DFT results

Calculations on Rh(C2H4)2(acac) adsorbed on the (211) facet of rhodium precovered with 4.5 Si per square nanometre (1.78 nm² cell, acac: acetylacetonate) with rev-vdW-DF2 yield a longest intra-adsorbate C-C bond length of 1.52 Å, a max. Rh-O bond length (adsorbate) of 2.31 Å and a max. C-O bond length (adsorbate) of 1.49 Å.